Calculated properties

Task: estimate the r2SCAN result for Zn substituting for Cu in CaCuP (space group P63/mmc) (1 in 8).
Answer: substitution energy 0.7 eV

Q: What does PBEsol give for Si3CSn2 (space group Imm2)?
A: The near-Fermi-level density of states (DOS, window half-width ≈ 0.2 eV) is 0.136 states/eV per atom.

Q: What does optB88-vdW give for Pt2SSe3 (space group Pm)?
A: The near-Fermi-level density of states (DOS, window half-width ≈ 0.2 eV) is 0.113 states/eV per atom.

Q: What does PBEsol give for B2 AlRu (space group Pm-3m)?
A: The near-Fermi-level density of states (DOS, window half-width ≈ 0.4 eV) is 0.733 states/eV per atom.

Task: estimate the RPBE result for the (001) surface of NiFe (space group Cccm) (8.7 Å film).
Answer: net spin moment 1.8 μB per atom

Q: What does PBE+D3(BJ) give for BiSbI6 (space group R3)?
A: The ΔEf is -0.7 eV atom⁻¹.

Task: estimate the r2SCAN result for the N_O defect (3-fold site) in Zr3TiO8 (space group Fmm2) (1-in-16 replacement).
Answer: lattice constant a 7.493 Å, b lattice parameter 6.880 Å, length of lattice vector c 10.52 Å, mean dopant–neighbour distance over the 3 closest atoms 2.183 Å and relative change in mean atomic volume 1.443 %

Task: estimate the HSE06@PBE result for the Zn3SeTe2 (11-20) surface (space group P3m1) (8.4 Å thin film).
Answer: electron affinity 3.2 eV

Task: estimate the PBEsol result for the Sb_Te defect in CsAuTe (space group Pmma) ((001)-oriented, in-plane biaxial strain of -2.4%, 1 of 8 sites doped).
Answer: lattice constant a 5.781 Å, b lattice parameter 5.259 Å, length of lattice vector c 7.417 Å and relative change in mean atomic volume 0.371 %

Q: What does HSE06@PBE give for an atomically thin sheet of HfZrSnS6?
A: The theoretical electronic band gap is 1.6 eV.

Q: What does r2SCAN give for the TiTaW2 (010) surface (space group Cmm2) (4.5 Å thin film)?
A: The near-Fermi-level density of states (DOS, window half-width ≈ 0.2 eV) is 1.097 states/eV per atom.

Task: estimate the PBE result for Pb5SeTe4 (space group C2/m).
Answer: lattice constant a 15.23 Å, b lattice parameter 4.595 Å, length of lattice vector c 11.25 Å, density ρ 7.873 g/cm³, nearest-neighbor distance averaged over all atoms 3.206 Å and β (conventional cell) 119.5 °

Task: estimate the PET-OMAD-S (machine-learned potential) result for ZrTi2N3 (space group Immm).
Answer: ΔEf -1.9 eV atom⁻¹

Task: estimate the r2SCAN result for the neutral V_Al defect in fluorite-type Al2Cu (48-site supercell, μ_Cu at the Cu-rich limit).
Answer: formation energy E_f 2.0 eV

Q: What does PBE give for a neutral Ta vacancy in TaTiB4 (space group P6/mmm) (24-atom cell)?
A: The near-Fermi-level density of states (DOS, window half-width ≈ 0.4 eV) is 0.162 states/eV per atom.

Task: estimate the PBE+U result for ferrous aluminate spinel (remark: doubtful).
Answer: near-Fermi-level density of states (DOS, window half-width ≈ 0.4 eV) 0.393 states/eV per atom